Calculated properties

PBE0-D3(BJ) predicts that the gas-phase reaction Co(MeCp)(C2H4)2 → Co(MeCp)(C2H4) + C2H4 has a R(Co-C_LG) in the reactant, LG = leaving group of 2.002 Å, an overall Wiberg-Mayer bond order between the leaving ligand and the rest of the complex of 1.01, a Bader charge of the leaving ligand in the reactant of -0.20 e and a ΔE_elec for dissociation into unrelaxed fragments of 144 kJ mol⁻¹.
PBE0-D3(BJ) gives the gas-phase reaction CoCp(C2H4)(CO) → CoCp(C2H4) + CO a R(Co-C_LG) in the reactant, LG = leaving group of 1.720 Å, an overall Wiberg-Mayer bond order between the leaving ligand and the rest of the complex of 0.97, a relaxed force constant of the dissociating bond of 337 N/m, a Bader charge of the leaving ligand in the reactant of -0.19 e and a ΔE_elec for dissociation into unrelaxed fragments of 152 kJ mol⁻¹.
PBE0-D3(BJ) gives the gas-phase reaction Co(dmp)2 → Co(dmp) + dmp (dmp: 3-dimethylaminopropyl) (remark: a ground state's spin is unsure) a R(Co-C_LG) in the reactant, LG = leaving group of 2.014 Å, a R(Co-N_LG) in the reactant, LG = leaving group of 2.000 Å, an overall Wiberg-Mayer bond order between the leaving ligand and the rest of the complex of 0.85, a Bader charge of the leaving ligand in the reactant of -0.40 e and a ΔE_elec for dissociation into unrelaxed fragments of 383 kJ mol⁻¹.
PBE0-D3(BJ) gives the gas-phase reaction Co(CO)3 → Co(CO)2 + CO a R(Co-C_LG) in the reactant, LG = leaving group of 1.806 Å, an overall Wiberg-Mayer bond order between the leaving ligand and the rest of the complex of 0.74, a relaxed force constant of the dissociating bond of 245 N/m, a Bader charge of the leaving ligand in the reactant of -0.22 e and a ΔE_elec for dissociation into unrelaxed fragments of 191 kJ mol⁻¹.
PBE0-D3(BJ) gives the gas-phase reaction Co(SiCl3)(CO)4 → Co(SiCl3)(CO)3 + CO a R(Co-C_LG) in the reactant, LG = leaving group of 1.780 Å, an overall Wiberg-Mayer bond order between the leaving ligand and the rest of the complex of 0.67, a relaxed force constant of the dissociating bond of 281 N/m, a Bader charge of the leaving ligand in the reactant of -0.07 e and a ΔE_elec for dissociation into unrelaxed fragments of 210 kJ mol⁻¹.
PBE0-D3(BJ) gives the gas-phase reaction CoEt(CO)4 → Co(CO)4 + Et a R(Co-C_LG) in the reactant, LG = leaving group of 2.073 Å, an overall Wiberg-Mayer bond order between the leaving ligand and the rest of the complex of 0.55, a relaxed force constant of the dissociating bond of 144 N/m, a Bader charge of the leaving ligand in the reactant of -0.12 e and a ΔE_elec for dissociation into unrelaxed fragments of 201 kJ mol⁻¹.